Computed values

* dissociative electron ionisation of isolated W(CO)(NH3) (products: W(NH3), CO⁺, 2 e⁻): CCSD(T)//ωB97X-D3(BJ) (remark: not checked against measurements) 0 K thermochemical limit for the reaction 15.38 eV
* bixbyite indium(III) oxide, point defect Cr_In, charge 0, spin 3/2, on the In site with 6 O at a mean 2.18 Å, about S6 symmetry, nucleus: O with 4 In at 2.13 to 2.22 Å, 4.09 Å from the atom with the most spin, mean of 6 alike: r2SCAN on HSE06 geometries (remark: in a test radical the isotropic part was over 25% off the all-electron value) ¹⁷O A_iso -1.23 MHz, ¹⁷O dipolar hyperfine coupling T (A∥ = a_iso + 2T) -0.20 MHz
* gas-phase reaction InCl3(py) → InCl3 + pyridine, py: pyridine: a collision-limit estimate on PBE0-D3(BJ) (remark: not checked against measurements) log10 of an upper bound on the high-pressure rate constant in s⁻¹ at 200 °C 3.2, log10 of an upper bound on the high-pressure rate constant in s⁻¹ at 300 °C 5.8, log10 of an upper bound on the high-pressure rate constant in s⁻¹ at 400 °C 7.6
* AlCl3 adsorbed on Rh(211): detailed balance with unit sticking on r2SCAN+rVV10//rev-vdW-DF2 (remark: the same calculation in rev-vdW-DF2 missed its lab check on binding energies; some starts fell apart, so it may be short-lived; the slab's lower magnetic state isn't used) common logarithm of the desorption rate coefficient k_des in s⁻¹ at 200 °C -20.4, common logarithm of the desorption rate coefficient k_des in s⁻¹ at 300 °C -14.0, common logarithm of the desorption rate coefficient k_des in s⁻¹ at 400 °C -9.6
* α-silicon nitride in P31c, point defect P_Si, Wyckoff position 6c, coordinated by 4 N at an average distance of 1.73 Å: r2SCAN meta-GGA net atomic charge of P from Bader analysis, defect charge state +1 3.62 e, net atomic charge of P from Bader analysis, defect charge state -1 2.17 e
* surface decomposition of AlCl2F* to AlClF* + Cl* on the Al termination of Al3Ta(110): harmonic transition-state theory on RPBE//rev-vdW-DF2 base-10 logarithm of the forward reaction rate constant in s⁻¹ at 200 °C 7.4, base-10 logarithm of the forward reaction rate constant in s⁻¹ at 300 °C 8.4, base-10 logarithm of the forward reaction rate constant in s⁻¹ at 400 °C 9.1, log10 of the backward rate constant in site⁻¹ s⁻¹ at 300 °C and unit coverages 12.1, log10 of the reactive sticking probability at 300 °C 0.0
* •Si≡Si3 defect near the HfSiO4/Si(001) interface, interface 2 (lower Si(001) face in contact with HfSiO4), 0.6 Å into the Si: r2SCAN meta-GGA (remark: one site in one model; shallow levels aren't counted) charge state of lowest formation energy with E_F at the silicon valence band edge 0.00 e, stable defect charge at the n-type limit of the Si gap (E_F = E_CBM) -1 e
* W (110), bare, reaction Hf(NMe2)4 → C8H23HfN4* + H* (by C-H scission; Hf(NMe2)4 = tetrakis(dimethylamido)hafnium) at a full inhibitor layer of methoxytrimethylsilane (bound by SiMe3(OMe) → SiC4H11O* + ½ H2; 2.7 per nm²), 1.48 nm² supercell: rev-vdW-DF2//r2SCAN+rVV10 (remark: not checked against measurements; an unconfirmed saddle) energy of the transition state with respect to the separated reactants 0.90 eV, energy barrier with respect to the adsorbed state 1.41 eV, shift of the transition-state energy by the inhibitor, inhibited less uninhibited surface, each at its best site 3.93 eV
* Au adatom defect in free-standing monolayer h-BN: rev-vdW-DF2 (remark: such values missed their lab check) (1+/0) CTL above the VBM -0.29 eV, (+1/0) charge transition level relative to the vacuum level -6.26 eV, acceptor ionization energy (0/1-) 2.50 eV, (0/-1) charge transition level relative to the vacuum level -3.47 eV
* bare Si0.5Ge0.5(100)-p(2×2) with asymmetric dimers, recoil ejection of Ge from the surface, kick 50° from the outward normal at a random open azimuth to the Ge atom, which has 2 Ge-Ge and 1 Ge-Si bonds to the surface and is outermost, 1.22 nm² cell at 0 K, one trajectory after a recoil of 11.74 eV: r2SCAN molecular dynamics net upward shift of the germanium atom 153.13 fs into the trajectory 3.50 Å, net upward shift of the germanium atom 193.26 fs into the trajectory 4.01 Å
* diamond cubic silicon, Zn_Si-Sb_Si pair, charge 0, spin 1/2, about Cs symmetry, nucleus: Si with 4 Si at 2.36 to 2.37 Å, 3.81 Å from the atom with the most spin, mean of 2 alike: HSE06 hybrid DFT (remark: probably depends on the cell's size) net spin within the atom's Voronoi cell 0.030 electrons, PAW-sphere s spin population of the atom 0.001 electrons, N_p↑ − N_p↓ in the atom's PAW sphere 0.013 electrons, d-projected spin magnetization within the atom's PAW sphere 0.001 electrons
* stack of Al2SiO5 on GaN(0001), IF1, GaN(0001) Ga-face/Al2SiO5: HISS (remark: one small model of the interface; the same calculation in HSE06 missed its lab check) height of the GaN valence band maximum above that of amorphous Al2SiO5 1.03 eV, conduction band edge offset between GaN and amorphous Al2SiO5 (positive when the GaN edge is lower) 1.68 eV
* TaN (tantalum nitride) in P-6m2, freestanding 1.01-nm-thick (0001)-oriented thin film, 7-layer slab, Ta-terminated on both sides: RPBE on rescaled r2SCAN geometries (remark: functionals differ widely on its moments) max. site magnetic moment 0.00 Bohr magnetons
* reaction Ru(dmbd)(CO)3* → Ru(dmbd)(CO)2* + CO* on Ru(0001) precovered with 7.5 O per nm², 1.59 nm² cell, dmbd: 2,3-dimethylbutadiene: harmonic transition-state theory on optB88-vdW//rev-vdW-DF2 (remark: the same calculation in rev-vdW-DF2 missed its lab check on clean surfaces' barriers; may be too fast, as any rise to the separated fragments isn't counted) log10 of the unblocked reaction probability per gas-surface encounter at 300 °C (no blocking by the layer) 0.0
* amorphous In-Ga-Zn oxide (In:Ga:Zn = 3:1:2), H atom (neighbours In at 1.81 Å (which has 4 O), In at 2.28 Å (5 O), In at 2.43 Å (5 O); nearest O at 2.48 and 2.73 Å) at an O vacancy holding two H (charge +2; as one H on metal and a hydroxyl; the missing O was bonded to 4 In; nearest metals In at 2.0 Å, In at 2.2 Å, In at 2.3 Å, In at 2.5 Å and Ga at 3.5 Å): HSE06 on r2SCAN geometries (remark: such values missed their lab check, which had only other elements; a learned potential made the glass; includes a lasting rearrangement of the glass) ²H quadrupolar coupling constant (C_Q) 0.045 MHz, asymmetry parameter η of the electric field gradient tensor 0.22
* Ge-Si bond oxidation in an aqueous medium with H2O2 as the oxidizing agent (SiGe represented by a GeH2(SiH3)-SiH3 cluster), extra explicit H2O: 3, etchant: 1 mol/L, reaction type: multistep oxidation: ωB97M-V/C-PCM//B3LYP-D4 (remark: this method missed its lab check; the change with temperature is unreliable; ωB97M-V's barriers for Ge and SiGe are far above those from measured etch rates) log10(k_Eyring/s⁻¹) per bond at 80 °C with 1 mol/L etchant -9.3